Calculated properties

Crystal & Space group & System & Functional & Result \\
\hline
Cd$_7$ZnSe$_8$ & P3m1, #156 & applied [11$\bar{2}$0]–[0001] shear of +2.4% & r2SCAN & computed band gap 1.08 eV \\
GaAl$_7$P$_8$ & R3m, #160 & - & PBEsol & lattice parameter a 3.866 angstrom; unit cell dimension c 75.74 angstrom; volumetric mass density 2.572 g cm⁻³; mean NN distance 2.366 angstrom \\
MnFeNi$_6$ & P4/mmm, #123 & under biaxial strain of -3.6% in the (001) plane & LDA & computed band gap 0.00 eV \\
CoNiSi$_2$ & P2$_1$, #4 & uniaxial strain ε = -3% along [100] & PBEsol & lattice parameter a 4.281 angstrom; lattice parameter b 4.463 angstrom; unit cell dimension c 4.470 angstrom; volumetric mass density 6.760 g cm⁻³; mean NN distance 2.295 angstrom; minimum first-shell coordination distance d$_{min}$ of Ni 2.297 angstrom \\
ZrMn$_4$Al$_8$ & I4/mmm, #139 & - & PBE & net magnetic moment μ 0.00 μB per atom \\
Pb2V2O7 & Fd-3m & - & r2SCAN & computed direct band gap 0.289 eV \\
HfSn$_3$S$_7$Se & Pm, #6 & uniaxial strain ε = -1% along [100] & SevenNet-0+D3(BJ) (machine-learned potential) & volume per atom 22.2 Å3/atom \\
LiAuTe & Fddd, #70 & - & r2SCAN & E$_f$ -0.58 eV/atom \\